DFT results

Crystal, System, Theory, Remark, Result
P vacancy near the interface of HfO₂ on InP(001) with In surface termination, "2.0 Å into the InP from interface 2, the lower cation-terminated (001) face of InP against HfO2, at a site bonded to 4 In", r²SCAN, one site in one model; one charge is only metastable; includes a wider rearrangement of the stack; the same calculation in HSE06 missed its lab check, "Et − Ev (-1/-2), InP 1.43 eV"
indium on the phosphorus site near the Al₂O₃/indium-terminated InP(001) interface, "4.7 Å into the InP from interface 2, the lower cation-terminated (001) face of InP against Al2O3, at a site bonded to 4 In", r²SCAN, one site in one model; includes a wider rearrangement of the stack; not converged with the cell's size; the same calculation in HSE06 missed its lab check, "Et − Ev (+4/+3), InP 0.03 eV; Et − Ev (+3/+2), InP 0.19 eV"